formula	symmetry	functional	result
CaMgZnP2	P3m1	r2SCAN	magnetic moment per atom 0.0 Bohr magnetons per atom
orthorhombic TmZn2	Imma, no. 74	r2SCAN	bulk modulus 79 GPa